Task: estimate the optB88-vdW//rev-vdW-DF2 result for the reaction MoO2Cl* → MoO2* + Cl* on Si-terminated Mo5Si3(110) (remark: this method puts whole depositions too far uphill).
Answer: ΔEr (each adsorbed species calculated separately) -0.04 eV

Q: What does DFT-PBEsol give for carbon (C) (space group Fd-3m, No. 227) (sheared along [1-10] on (110), cell otherwise free to relax)?
A: The true stress in shear at 1.4% strain is 6.51 GPa, the true stress in shear at 3.5% strain is 16.3 GPa, the true stress in shear at 7% strain is 32.3 GPa, the true stress in shear at 10.5% strain is 48.1 GPa, the true stress in shear at 14% strain is 63.3 GPa and the true stress in shear at 17.5% strain is 77.9 GPa.